the oxidation of the Si–Si bond in the silicon cluster model Si(SiH$_3$)$_2$(OH)-SiH$_3$ by HO$_2$⁻ in aqueous solution (stepwise oxidation mechanism, 2 additional explicit waters, etchant concentration 1 mol/L) was studied in PBE0-D3(BJ)/SMD//B3LYP-D4 (remark: this method missed its lab check), where its ΔG$_{RC}$ relative to isolated reactants (T = 25 °C) equals -9.3 kJ/mol, its Gibbs free energy of the first transition state (Si-O bond formation) relative to the separated reactants at 25 °C equals 24.1 kJ/mol, its ΔG of the adduct intermediate with respect to the separate reactants at 25 °C equals 11.0 kJ/mol, its Gibbs free energy of TS2 (Si–O formation, Si–Si and O–O cleavage, H transfer) relative to the separated reactants at 25 °C equals 12.0 kJ/mol and its Gibbs free energy of the product complex relative to the separated reactants at 25 °C equals -508.2 kJ/mol.

Within r2SCAN with half a core hole, an O atom (neighbours Zn at 1.94 Å (which has 4 O), Zn at 2.08 Å (6 O), In at 2.10 Å (6 O), Zn at 2.13 Å (5 O)) in amorphous InGaZnO$_4$ (a-InGaZnO$_4$) (sample 7, generated by quenching, no defect introduced, smeared by 1 eV, energy axis anchored to the peak position measured for ZnO) (remark: not checked against measurements; a learned potential made the glass) is found to have an O K-edge absorption intensity at the top of peak 1 of 3 (as a cross section) of 1.05 Mb, a maximum cross-section σ$_{max}$ of O K-edge absorption peak 2 of 3 of 0.99 Mb and an oxygen K-edge X-ray absorption cross section at peak 3 of 3 of 0.95 Mb.